r2SCAN meta-GGA predicts that bcc elemental sodium has an interband ε2 (3 eV) of 0.12 and an interband ε2 (5 eV) of 0.04.
r2SCAN meta-GGA predicts that V4InC3 [#194] has an interband ε2 (3 eV) of 18 and an interband ε2 (5 eV) of 14.
r2SCAN meta-GGA predicts that Cu2GeSe3 (copper germanium selenide) [#157] has an interband ε2 (0.5 eV) of 9.5, an interband ε2 (0.75 eV) of 11, an interband ε2 (1 eV) of 9.1, an interband ε2 (1.25 eV) of 6.8, an interband ε2 (1.5 eV) of 7.5 and an interband ε2 (2 eV) of 5.6.
r2SCAN+rVV10 gives La4RhPS2 [#10] an interband ε2 (3 eV) of 9.4 and an interband ε2 (5 eV) of 7.8.